First-principles data

A Vac_Cu⁰ center in CuAl₃ (space group P-3m1, No. 164) (simulation box of 36 atoms) was studied in PBEsol, where its average displacement of first-nearest-neighbor atoms away from the defect site equals -0.003 angstrom and its max. displacement of host atoms equals 0.076 angstrom. Within r2SCAN, a free-standing 2D crystal of indium monoselenide (InSe) is found to have an ionization potential of 6.21 eV. Within PBEsol, a (100) slab of Pd₃Ag (space group I4/mmm, No. 139) (thickness t = 5.8 Å) is found to have an E_surf of 1.72 J/m2. A free-standing 2D crystal of MnP₂SnS₆ (space group C2, No. 5) (1-layer slab) was studied in rev-vdW-DF2, where its electron band mass equals 5.63 m0. Mg₂Zn₂SeTe₃ (space group Pm, No. 6) was studied in PBE+D3(BJ), where its ΔE_f equals -0.56 eV/atom. The (11-20) surface of PbSnSeTe (space group R3m) (8.8 Å film) was studied in LDA, where its calculated smallest direct gap equals 0.784 eV. A neutral Si-on-C antisite in Si2CO6 (space group C2) (36-atom cell, from the pure elements) was studied in PBE+D3(BJ) (remark: doubtful: it includes the strain energy of another functional's geometry), where its formation enthalpy equals -4.90 eV. A Pb_In center (site 2 of 3) in In₃Al₂As₅ (space group R3m, No. 160) (site fraction 1/12) was studied in PBEsol, where its substitution energy E_sub equals 1.29 eV. Within PBEsol, the (100) surface of Zn3S2Se (space group Imm2) (7.7 Å film) is found to have a conduction band minimum below the vacuum level of 3.66 eV. Within MACE-MPA-0+D3(BJ) (machine-learned potential), Ga₂TeSe (space group P-6m2, No. 187) is found to have a bulk modulus K of 31 GPa. Ba substituting for La in LaRu3Si2 (space group P6/mmm) (1 in 9) was studied in r2SCAN (remark: doubtful), where its substitution energy E_sub equals 1.60 eV. Within PBE+D3, Ga2CO (space group P3m1) is found to have a density of electronic states g(E) within roughly 0.2 eV on either side of the Fermi level of 0.118 states/eV per atom. Within PBE, a (110) slab of IrCuAl₂ (space group Cmme, No. 67) (thickness t = 8.7 Å) is found to have a mean nearest-neighbor separation of 2.529 angstrom, a film thickness measured between the outermost atomic centers of 6.812 angstrom and a minimum distance between any two atoms of 2.473 angstrom. A Cu_Zn center (site 2 of 3) in BeZn₃O₄ (space group Cm, No. 8) (Cu doping level: 8.33%) was studied in PBE, where its net spin magnetic moment per cell equals 1.001 μB and its largest local spin magnetic moment μ_spin equals 0.550 μB. 3C-SiC (space group F-43m) was studied in HSE03, where its calculated max. energy gap near E_F equals 2.027 eV and its calculated energy gap between occupied and unoccupied states equals 2.027 eV. In the lab, it shows a band gap of 2.2 eV (3C, bulk). Within PBE+D3(BJ), Ga₃AlN₂As₂ (space group Cmm2, No. 35) (remark: doubtful) is found to have a density of electronic states g(E) within roughly 0.4 eV on either side of the Fermi level of 0.110 states/eV per atom. The (001) surface of AuSb2 (space group Pa-3) (13.3 Å film) was studied in PBEsol, where its density of electronic states g(E) within roughly 0.2 eV on either side of the Fermi level equals 0.391 states/eV per atom. Within RPBE, a (11-20) slab of NbCu (space group P6₃/mmc, No. 194) (thickness t = 8.0 Å) is found to have an E_vac − E_F of 4.45 eV. A Pb_Sb center in cubic Ti₃Sb (site fraction 1/8) was studied in PET-MAD-S 1.6 (machine-learned potential), where its substitution energy E_sub equals 1.34 eV. HfPtSi₂ (space group Pmc2₁, No. 26) was studied in optB88-vdW, where its density of electronic states g(E) within roughly 0.2 eV on either side of the Fermi level equals 0.489 states/eV per atom. Within PBEsol, the (100) surface of LaCo2Ge2 (space group I4/mmm) (4.0 Å film) (remark: doubtful) is found to have a density of electronic states g(E) within roughly 0.2 eV on either side of the Fermi level of 0.991 states/eV per atom. An In_Cd center (next to 6 S) in Cd₄S₃Te (space group R-3m, No. 166) (site fraction 1/16) was studied in r2SCAN, where its unit-cell edge length a equals 3.968 angstrom, its cell length c equals 39.22 angstrom, its mean dopant–neighbour distance over the 6 closest atoms equals 2.726 angstrom and its change in average atomic volume equals 0.700 %. A sheet of TaSe2 was studied in LDA, where its E_vac − E_F equals 5.65 eV. Within SevenNet-0 (machine-learned potential), a (10-10) slab of ScNbInC (space group P6₃mc, No. 186) (thickness t = 14.1 Å) is found to have an E_surf of 1.66 J/m2.